Computed values

HfEr2S5 in No. 62, nitrogen substituting for sulfur, Wyckoff 8d, x = 0.1, y = 0.04, z = 0.66 by r2SCAN with HSE06 band edges → unpaired electron count at charge +1 0.00, unpaired electron count at charge 0 1, unpaired electron count at charge -1 0.00